Q: What does DFT-HSE06 give for Sc$_{4}$BSb$_{2}$ (space group I4/mmm)?
A: The computed electronic band gap is 0.00 eV.